First-principles data

crystal; symmetry; system; functional; result
monoclinic K6Cl5Br; P2/m; Cu incorporated on the K sublattice (Cu(K)) (site 4 of 4), on 1 of 12 sublattice sites; GGA-PBE; substitution energy 3.6 eV
SrSnCO; P3m1; N substituting for O, 1 in 9; GGA-PBEsol; "net spin moment of the cell 1.001 μB; largest spin moment on one atom 0.090 μB"
rhombohedral NiCO3 (nickel carbonate); R-3c; -; r²SCAN; "computed widest gap near the Fermi level 3.014 eV; computed gap between filled and empty levels 3.014 eV"
rhombohedral BiSnSbTe4; R3m; sheet, number of layers: 1; LDA; computed smallest direct gap 0.806 eV